Calculated properties

## CsK₂LaCl₆ (R3)
r²SCAN+rVV10 results
VBM-referenced center of mass of the occupied La 4f partial DOS: -0.42 eV
per-atom electron population of the occupied Cl(3p) states: 5.6
VBM-referenced center of mass of the occupied Cl 3p partial DOS: -0.65 eV

## RbCe₂Br₇ (Cmmm)
r²SCAN+U results
VBM-referenced center of mass of the occupied Br 4p partial DOS: -2.18 eV

## Pb2PtBr8 (C2/m)
r²SCAN+rVV10 results
VBM-referenced center of mass of the occupied Br 4p partial DOS: -1.92 eV

## stannite Cu2ZnSiTe4 (I-42m)
r²SCAN+rVV10 results
VBM-referenced center of mass of the occupied Te 5s partial DOS: -11.97 eV
per-atom electron population of the occupied Te(5p) states: 4.6
VBM-referenced center of mass of the occupied Te 5p partial DOS: -3.52 eV

## CsHoMnCl6 (P312)
r²SCAN+U+rVV10 results
VBM-referenced center of mass of the occupied Cl 3p partial DOS: -2.02 eV

## Cs₂CrTiS₄ (Fddd)
r²SCAN+rVV10 results
VBM-referenced center of mass of the occupied S 3p partial DOS: -3.19 eV

## Hg2Ge2AsP3 (C2)
DFT-r2SCAN results
VBM-referenced center of mass of the occupied As 4s partial DOS: -11.01 eV
per-atom electron population of the occupied As(4p) states: 3.8
VBM-referenced center of mass of the occupied As 4p partial DOS: -3.07 eV
per-atom electron population of the occupied P(3p) states: 3.9
VBM-referenced center of mass of the occupied P 3p partial DOS: -3.50 eV

## BiHg₄S₂Cl₅ (P2₁)
r²SCAN+rVV10 results
VBM-referenced center of mass of the occupied S 3p partial DOS: -2.21 eV
per-atom electron population of the occupied Cl(3p) states: 5.6
VBM-referenced center of mass of the occupied Cl 3p partial DOS: -1.91 eV

## K2MgInCl6 (R-3m)
r²SCAN+rVV10 results
VBM-referenced center of mass of the occupied Cl 3p partial DOS: -2.78 eV

## K₃AcBr₆ (P2₁/c)
r²SCAN+rVV10 results
VBM-referenced center of mass of the occupied Br 4p partial DOS: -0.71 eV

## RbGd₂AgS₄ (Cmcm)
r²SCAN+rVV10 results
VBM-referenced center of mass of the occupied Gd 4f partial DOS: -4.65 eV
per-atom electron population of the occupied S(3p) states: 4.8
VBM-referenced center of mass of the occupied S 3p partial DOS: -2.28 eV

## RbYHgBr₆ (P-31c)
r²SCAN+rVV10 results
VBM-referenced center of mass of the occupied Br 4p partial DOS: -1.29 eV